Simulation summary

gas-phase dissociative electron attachment e⁻ + ZrF(NMe2)2 → Zr(NMe2)2 + F⁻ by ωB97M-V//ωB97X-D3(BJ) (remark: not checked against measurements; a ground state's spin is unsure; spin-contaminated) → thermochemical reaction threshold ΔE(0 K) 3.58 eV
methyl-terminated OSG (SiCOH) with Me/Si ≈ 0.67 (Si₂₇C₁₈O₄₅H₅₄ cell), one CO2 molecule, TS geometry at one supercell's bottleneck, centred 1.95 Å from the nearest atom of the empty host, with a closest O–H contact of 2.27 Å by r2SCAN+rVV10 (remark: the glass is a bond-switching model) → 7th highest harmonic eigenfrequency of the guest with the glass immobilised 90 cm^-1, 8th highest harmonic eigenfrequency of the guest with the glass immobilised 60 cm^-1